Calculated properties

cesium thallium vanadium selenide (Cs2TlVSe4) (space group I-42m, #121), (1 0 0) surface, thickness t = 8.4 Å; HISS; theoretical direct band gap: 2.867 eV
tin platinum sulfide (Sn2PtS6) (space group C2/m, #12), two-dimensional crystal, N = 2 layers; HSE06@PBE; theoretical direct band gap: 2.546 eV
orthorhombic Sb2Se3 (space group Pnma), sheet, 1 layer; DFT-LDA; theoretical direct band gap: 0.858 eV [experiment: bulk Sb2Se3 (orthorhombic, Pnma): smallest direct gap = 1.17 eV (298 K)]
imiterite (Ag2HgS2) (space group P21/c), (010) surface, 7.9 Å film; HSE12s; theoretical direct band gap: 1.722 eV
rubidium hafnium fluoride (Rb2HfF6) (space group P-3m1, #164); DFT (PBEsol); theoretical direct band gap: 7.271 eV
Ba2Ca2SbBiS (space group I4mm, #107); mBEEF; theoretical direct band gap: 0.933 eV
zirconium tin selenide (ZrSnSe4) (space group P2/c, #13), two-dimensional crystal, N = 2 layers; r2SCAN meta-GGA; theoretical direct band gap: 0.850 eV
thallium indium selenide (TlInSe), (100)-oriented slab, ~11 Å thick, indexed on the ordered crystal's axes, outermost Tl replaced by Cs; r2SCAN meta-GGA; theoretical direct band gap: 0.577 eV
ordered In0.25Ga0.75Se (space group Cm, #8), two-dimensional crystal, 1L nanosheet; HISS; theoretical direct band gap: 3.081 eV
Y2NiAs2 (space group P63/mmc), (11-20) surface, 8.1 Å film; HSE03; theoretical direct band gap: 0.442 eV
yttrium niobium oxide (YNbO4) (space group P2/c, #13), (0 1 0) surface, thickness t = 16.2 Å; HSEsol; theoretical direct band gap: 4.820 eV [experiment: bulk YNbO4 (C2/c): optical gap = 4.4 eV (luminescence excitation spectrum)]
magnesium copper indium sulfide (Mg2CuInS4) (space group I-42m, #121); HSEsol; theoretical direct band gap: 2.379 eV; hole conductivity effective mass (directional harmonic mean): 0.668 m0